Simulation summary

Formula	Symmetry	Theory	Mean interband ε2 from 800 to 2500 nm
CuPdRh2O6	Cmmm	r2SCAN+U	11
CaIrZn3	P4/nmm	r2SCAN meta-GGA	12
Ta3PtN	P21/m	r2SCAN meta-GGA	37
La2ScAg3Sn4	P-4m2	r2SCAN meta-GGA	25
BaCuAl2	R3m	r2SCAN meta-GGA	23
Zr2TiRu3	P4/mmm	r2SCAN meta-GGA	27
Sm2Pt3Ge5	Ibam	r2SCAN meta-GGA	34
La6Ru2Ga	C2/m	r2SCAN meta-GGA	41
CaZrMn4Si4	P4/mmm	r2SCAN meta-GGA	30
La2Cu2GeSi	P-6m2	r2SCAN meta-GGA	24
La3Ga4Al2	C2/m	r2SCAN meta-GGA	16
Hf5ZrIn6	Immm	r2SCAN meta-GGA	17
Ni4Cu2Si7	C2/m	r2SCAN meta-GGA	32
La2Ag2GeSi	P-6m2	r2SCAN meta-GGA	21
Sc3Sb2Te	Immm	r2SCAN+rVV10	6.9
Ni2RhSn4	R-3m	r2SCAN meta-GGA	27
Y2Mg3Cu	R-3m	r2SCAN meta-GGA	49
Zr3Ni2PtZn3	P-62m	r2SCAN meta-GGA	34
Y3ZnC	Pnma	r2SCAN meta-GGA	19
ScGe	Pnma	r2SCAN meta-GGA	22
Sr2Pd3Bi4	Fmmm	r2SCAN+rVV10	31
Sc6RuSn2	P-62m	r2SCAN meta-GGA	34
Sc2InN	Cmcm	r2SCAN meta-GGA	17
ScHfNi	Pnma	r2SCAN meta-GGA	28
SrIr6SiAs3	P-6m2	r2SCAN meta-GGA	26
LaTi2Ir2	I4/mmm	r2SCAN meta-GGA	29
Nb4ZnGaC2	P-6m2	r2SCAN meta-GGA	34
Mg3Rh2Sn2	R-3m	r2SCAN meta-GGA	16
La3Ru8B6	Fmmm	r2SCAN meta-GGA	49
Sc2Fe5C4	Fmmm	r2SCAN meta-GGA	27
Sc2N	R-3m	r2SCAN meta-GGA	21
BaRhZn	P-6m2	r2SCAN meta-GGA	15